DFT results

formula & symmetry & case & theory & result \\
\hline
ordered MnRu$_{2}$Sb$_{0.5}$As$_{0.5}$ & P4/mmm, No. 123 & - & PBEsol+DMFT & largest lasting magnetic moment of any d shell in the paramagnetic regime 3.636 Bohr magnetons; highest instantaneous on-site magnetic moment of the d electrons 3.772 Bohr magnetons \\
TiAg2Al & P4/mmm & (110) surface, 4.2 Å film & PBEsol+DMFT & largest lasting magnetic moment of any d shell in the paramagnetic regime 0.887 Bohr magnetons; highest instantaneous on-site magnetic moment of the d electrons 1.846 Bohr magnetons; quasiparticle mass enhancement 1/Z 1.709 \\
L12 Fe3Ga & Pm-3m & Be substituting for Fe, 4.17% Be & PBEsol+DMFT & largest lasting magnetic moment of any d shell in the paramagnetic regime 1.721 Bohr magnetons; highest instantaneous on-site magnetic moment of the d electrons 2.284 Bohr magnetons \\
MnLa$_{4}$OSe$_{6}$ & P6$_{3}$mc, No. 186 & - & PBEsol+DMFT & largest lasting magnetic moment of any d shell in the paramagnetic regime 4.789 Bohr magnetons; highest instantaneous on-site magnetic moment of the d electrons 4.812 Bohr magnetons \\
L10 PtNi & - & - & PBEsol+DMFT & largest lasting magnetic moment of any d shell in the paramagnetic regime 0.322 Bohr magnetons; highest instantaneous on-site magnetic moment of the d electrons 1.065 Bohr magnetons \\
MnAsS$_{4}$ & - & Si atom occupying an As lattice site (Si$_{\mathrm{As}}$) in a sheet, 1 in 6 & PBEsol+DMFT & largest lasting magnetic moment of any d shell in the paramagnetic regime 2.591 Bohr magnetons; highest instantaneous on-site magnetic moment of the d electrons 2.934 Bohr magnetons \\
Nb2Mn2Ru2AlGa & P-4m2 & - & PBEsol+DMFT & largest lasting magnetic moment of any d shell in the paramagnetic regime 1.135 Bohr magnetons; highest instantaneous on-site magnetic moment of the d electrons 2.192 Bohr magnetons; quasiparticle mass enhancement 1/Z 1.873 \\
FeAl$_{3}$La$_{4}$C$_{4}$N$_{4}$ & I$\bar{4}$2m, No. 121 & - & PBEsol+DMFT & largest lasting magnetic moment of any d shell in the paramagnetic regime 1.223 Bohr magnetons; highest instantaneous on-site magnetic moment of the d electrons 2.014 Bohr magnetons; quasiparticle mass enhancement 1/Z 1.974 \\
SnNi$_{7}$ & P$\bar{6}$m2, No. 187 & neutral Ni vacancy (V$_{\mathrm{Ni}}$) (site 1 of 3), 24-atom cell & PBEsol+DMFT & largest lasting magnetic moment of any d shell in the paramagnetic regime 0.327 Bohr magnetons; highest instantaneous on-site magnetic moment of the d electrons 1.047 Bohr magnetons \\
Ni$_{4}$Pt$_{4}$Co & I4/mmm, No. 139 & (100) slab, 7.9 Å film & PBEsol+DMFT & largest lasting magnetic moment of any d shell in the paramagnetic regime 1.692 Bohr magnetons; highest instantaneous on-site magnetic moment of the d electrons 1.956 Bohr magnetons \\
CoMn$_{2}$Si & Pmmm, No. 47 & Ge atom occupying a Si lattice site (Ge$_{\mathrm{Si}}$), 1 in 8 & PBEsol+DMFT & largest lasting magnetic moment of any d shell in the paramagnetic regime 2.872 Bohr magnetons; highest instantaneous on-site magnetic moment of the d electrons 3.184 Bohr magnetons \\
In$_{2}$FeY$_{6}$ & P$\bar{6}$2m, No. 189 & - & PBEsol+DMFT & largest lasting magnetic moment of any d shell in the paramagnetic regime 0.563 Bohr magnetons; highest instantaneous on-site magnetic moment of the d electrons 1.961 Bohr magnetons \\
Sn$_{3}$Co$_{2}$RuSc$_{3}$ & P$\bar{6}$2m, No. 189 & - & PBEsol+DMFT & largest lasting magnetic moment of any d shell in the paramagnetic regime 0.380 Bohr magnetons; highest instantaneous on-site magnetic moment of the d electrons 1.458 Bohr magnetons \\
NbMo4 & I4/m & - & PBEsol+DMFT & largest lasting magnetic moment of any d shell in the paramagnetic regime 0.088 Bohr magnetons; highest instantaneous on-site magnetic moment of the d electrons 1.752 Bohr magnetons; quasiparticle mass enhancement 1/Z 1.095 \\
hcp Co & P6$_{3}$/mmc, No. 194 & - & PBEsol+DMFT & largest lasting magnetic moment of any d shell in the paramagnetic regime 0.640 Bohr magnetons; highest instantaneous on-site magnetic moment of the d electrons 1.583 Bohr magnetons \\
cubic perovskite FeSrO$_{3}$ & Pm$\bar{3}$m, No. 221 & - & PBEsol+DMFT & largest lasting magnetic moment of any d shell in the paramagnetic regime 3.698 Bohr magnetons; highest instantaneous on-site magnetic moment of the d electrons 3.867 Bohr magnetons \\
Co3Ag2Al & C2/m & (100) surface, 12.2 Å film & PBEsol+DMFT & largest lasting magnetic moment of any d shell in the paramagnetic regime 1.417 Bohr magnetons; highest instantaneous on-site magnetic moment of the d electrons 1.770 Bohr magnetons; quasiparticle mass enhancement 1/Z 3.266 \\
Al$_{4}$SrO$_{7}$ & C2/c, No. 15 & Mo atom occupying a Sr lattice site (Mo$_{\mathrm{Sr}}$), 1 in 4 & PBEsol+DMFT & largest lasting magnetic moment of any d shell in the paramagnetic regime 3.826 Bohr magnetons; highest instantaneous on-site magnetic moment of the d electrons 3.888 Bohr magnetons \\
Mn$_{2}$La$_{2}$CGe$_{2}$ & C2/m, No. 12 & (010) slab, 4.1 Å film & PBEsol+DMFT & largest lasting magnetic moment of any d shell in the paramagnetic regime 2.568 Bohr magnetons; highest instantaneous on-site magnetic moment of the d electrons 2.987 Bohr magnetons \\
Co$_{3}$Fe$_{2}$Mn$_{2}$ & Imm2, No. 44 & (100) slab, 3.6 Å film & PBEsol+DMFT & largest lasting magnetic moment of any d shell in the paramagnetic regime 3.779 Bohr magnetons; highest instantaneous on-site magnetic moment of the d electrons 3.889 Bohr magnetons \\
MnCaF$_{6}$ & C2/m, No. 12 & (100) slab, 7.8 Å film & PBEsol+DMFT & largest lasting magnetic moment of any d shell in the paramagnetic regime 2.941 Bohr magnetons; highest instantaneous on-site magnetic moment of the d electrons 3.091 Bohr magnetons \\
Ta3V2N5 & P-6m2 & neutral Ta vacancy (site 1 of 2), 40-atom cell & PBEsol+DMFT & largest lasting magnetic moment of any d shell in the paramagnetic regime 0.029 Bohr magnetons; highest instantaneous on-site magnetic moment of the d electrons 1.708 Bohr magnetons \\
NiCuCo$_{8}$Ti$_{2}$ & P$\bar{4}$m2, No. 115 & - & PBEsol+DMFT & largest lasting magnetic moment of any d shell in the paramagnetic regime 0.509 Bohr magnetons; highest instantaneous on-site magnetic moment of the d electrons 1.618 Bohr magnetons; quasiparticle mass enhancement 1/Z 1.869 \\
RbCoF3 & P4/mmm & - & PBEsol+DMFT & largest lasting magnetic moment of any d shell in the paramagnetic regime 2.928 Bohr magnetons; highest instantaneous on-site magnetic moment of the d electrons 2.940 Bohr magnetons \\